According to ωB97M-V/SMD//B3LYP-D4, the 1st intermediate of aq. Ga-As cleavage by HCl (Ga(OH)<sub>2</sub>(H<sub>2</sub>O)-AsH<sub>2</sub>, cluster model for GaAs) (3 further explicit waters, etchant at 1 mol/L, its parts already together, a path on which the metal first binds the new group; at this point: with the bond whole and a new group other than water on the metal) has a Ga-As Wiberg bond order (bond to the leaving group) of 0.97, an intrinsic atomic orbital charge on the central Ga of 0.91 e, an intrinsic atomic orbital charge on the leaving As of -0.11 e and a Ga-Cl Wiberg bond order (new bond) of 0.79.
At the ωB97M-V/SMD//B3LYP-D4 level, intermediate IM2 in the Ga-As bond-breaking reaction of HF<sub>2</sub>⁻(aq) with the GaAs model cluster Ga(OH)<sub>2</sub>(H<sub>2</sub>O)-AsH<sub>2</sub> (3 further explicit waters, etchant at 1 mol/L, a path on which the metal first binds the new group; at this point: with the bond whole and a new group other than water on the metal) shows a Ga-As Wiberg bond order (bond to the leaving group) of 0.37, an intrinsic atomic orbital charge on the leaving As of 0.27 e and a Ga-F Wiberg bond order (new bond) of 0.45.
According to ωB97M-V/SMD//B3LYP-D4, the first transition state for Ga–As bond cleavage in Ga(OH)<sub>2</sub>(H<sub>2</sub>O)-AsH<sub>2</sub> (GaAs cluster model) by HF in water (1 further explicit water, etchant at 1 mol/L, a path on which the metal first binds the new group; at this point: Ga-F forms and 2 H transfers) has a Ga-As Wiberg bond order (bond to the leaving group) of 0.94, an intrinsic atomic orbital charge on the central Ga of 1.05 e, an intrinsic atomic orbital charge on the leaving As of -0.15 e and a Ga-F Wiberg bond order (forming bond) of 0.22.